Calculated properties

At the PBEsol with spin–orbit coupling + Landauer transport level, the (10-15) twin-plane boundary in WC-type WC (remark: the same calculation in r2SCAN missed its lab check on pure metals' clean boundaries; a lower structure may exist) shows a specific resistance of 13.2 fΩ m², a mean electron reflection probability of 75.9 % and a Landauer conductance per area of 0.05744 ×10¹⁵ S/m².